Calculated properties

[ωB97M-V//ωB97X-D3(BJ)] gas-phase dissociation RhCp(vtms)(CO)⁻ → RhCp(vtms)⁻ (rearranged) + CO, vtms: vinyltrimethylsilane (remark: not checked against measurements; far from the other functionals): D(0 K) = 0.83 eV
[ωB97M-V//ωB97X-D3(BJ)] the gas-phase dissociation NbCl5(NCMe)⁻ (in loosely held pieces) → NbCl4(NCMe)⁻ (rearranged) + Cl, NCMe: acetonitrile (remark: not checked against measurements; a ground state's spin is unsure; the ion may have a lower form): D(0 K) = 3.38 eV
[ωB97M-V//ωB97X-D3(BJ)] gas-phase dissociation In(NH2)(NHtBu)2⁻ → In(NHtBu)2 + NH2⁻ (remark: not checked against measurements): D(0 K) = 3.03 eV
[ωB97M-V//ωB97X-D3(BJ)] the gas-phase dissociation ZrCl4(NCMe)⁻ (rearranged) → ZrCl3(NCMe)⁻ + Cl, NCMe: acetonitrile (remark: not checked against measurements; the ion may have a lower form): D(0 K) = 3.14 eV
[ωB97M-V//ωB97X-D3(BJ)] gas-phase dissociation ReO(NMe2)⁺ → ReO + NMe2⁺ (rearranged) (remark: not checked against measurements; a ground state's spin is unsure; lacks the spin-orbit correction): D(0 K) = 2.23 eV
[ωB97M-V//ωB97X-D3(BJ)] the gas-phase dissociation CoCp(PMe3)⁺ → Co(PMe3)⁺ + Cp (remark: not checked against measurements): D(0 K) = 3.28 eV
[ωB97M-V//ωB97X-D3(BJ)] gas-phase dissociation Co(CO)(NO)(NMe3)⁻ → Co(CO)(NO)⁻ + NMe3 (remark: not checked against measurements; spin-contaminated): D(0 K) = 0.16 eV
[ωB97M-V//ωB97X-D3(BJ)] gas-phase dissociation Si(NiPr2)⁺ → Si + NiPr2⁺ (rearranged) (remark: not checked against measurements): D(0 K) = 2.81 eV
[ωB97M-V//ωB97X-D3(BJ)] gas-phase dissociation MgH(NEt2)⁺ → MgH + NEt2⁺ (rearranged) (remark: not checked against measurements): D(0 K) = 1.08 eV
[ωB97M-V//ωB97X-D3(BJ)] the gas-phase dissociation BH(tBu)2⁻ → BH(tBu) + tBu⁻ (remark: not checked against measurements; more diffuse functions might bind the anion more; the ion is at best metastable): D(0 K) = 3.83 eV
[ωB97M-V//ωB97X-D3(BJ)] gas-phase dissociation Pt(MeCp)Me2(NH2)⁺ → PtMe2(NH2)⁺ + MeCp (remark: not checked against measurements): D(0 K) = 3.08 eV
[ωB97M-V//ωB97X-D3(BJ)] gas-phase dissociation La(OEt)3⁻ → La(OEt)2 + OEt⁻ (remark: not checked against measurements): D(0 K) = 3.44 eV
[ωB97M-V//ωB97X-D3(BJ)] gas-phase dissociation Ti(NMe2)3(SMe)⁺ → Ti(NMe2)2(SMe) + NMe2⁺ (rearranged) (remark: not checked against measurements): D(0 K) = 1.85 eV
[ωB97M-V//ωB97X-D3(BJ)] gas-phase dissociation La(NMe2)3⁻ → La(NMe2)2⁻ + NMe2 (remark: not checked against measurements): D(0 K) = 3.12 eV
[ωB97M-V//ωB97X-D3(BJ)] gas-phase dissociation Mg(OiPr)2⁻ → Mg(OiPr)⁻ + OiPr (remark: not checked against measurements): D(0 K) = 3.14 eV
[ωB97M-V//ωB97X-D3(BJ)] the gas-phase dissociation Y(OAc)3⁺ → Y(OAc)2⁺ + OAc (remark: not checked against measurements): D(0 K) = 1.55 eV
[ωB97M-V//ωB97X-D3(BJ)] the gas-phase dissociation Co(vtms)(CO)2(NO)⁻ → Co(vtms)(CO)2 + NO⁻, vtms: vinyltrimethylsilane (remark: not checked against measurements; spin-contaminated): D(0 K) = 2.05 eV
[ωB97M-V//ωB97X-D3(BJ)] gas-phase fragmentation [Fe(CO)3(PF3)]⁺ → [Fe(CO)2(PF3)]⁺ + CO (remark: not checked against measurements; far from the other functionals; a ground state's spin is unsure): D(0 K) = 0.89 eV
[ωB97M-V//ωB97X-D3(BJ)] the gas-phase dissociation SbCl2(NiPr2)⁺ → SbCl2⁺ + NiPr2 (remark: not checked against measurements; the ion is at best metastable): D(0 K) = 2.96 eV
[ωB97M-V//ωB97X-D3(BJ)] gas-phase dissociation YEt2(OH)⁺ (rearranged) → YEt(OH)⁺ (rearranged) + C2H5 (remark: not checked against measurements): D(0 K) = 0.97 eV
[ωB97M-V//ωB97X-D3(BJ)] H loss from PH2(NiPr2)⁺ to give PH(NiPr2)⁺ in the gas phase (remark: not checked against measurements; the ion is at best metastable): D(0 K) = 1.94 eV
[ωB97M-V//ωB97X-D3(BJ)] the gas-phase dissociation SbMe2(OSiMe3)⁺ → SbMe(OSiMe3) + CH3⁺ (remark: not checked against measurements): D(0 K) = 4.27 eV
[ωB97M-V//ωB97X-D3(BJ)] gas-phase dissociation BH(tBu)2⁻ → B(tBu)2⁻ + H (remark: not checked against measurements; a ground state's spin is unsure; more diffuse functions might bind the anion more; the ion is at best metastable): D(0 K) = 3.99 eV
[ωB97M-V//ωB97X-D3(BJ)] gas-phase dissociation BMe2(Me-amd)⁺ → BMe2 + Me-amd⁺ (rearranged), Me-amd: N,N'-dimethylacetamidinato (remark: not checked against measurements): D(0 K) = 5.66 eV
[ωB97M-V//ωB97X-D3(BJ)] gas-phase dissociation AlCl2(iPr-amd)⁺ → AlCl(iPr-amd)⁺ + Cl, iPr-amd: N,N'-diisopropylacetamidinato (remark: not checked against measurements): D(0 K) = 2.67 eV
[ωB97M-V//ωB97X-D3(BJ)] gas-phase dissociation NbO(OH)(OiPr)2⁻ → Nb(OH)(OiPr)2 + O⁻ (remark: not checked against measurements; a ground state's spin is unsure): D(0 K) = 6.17 eV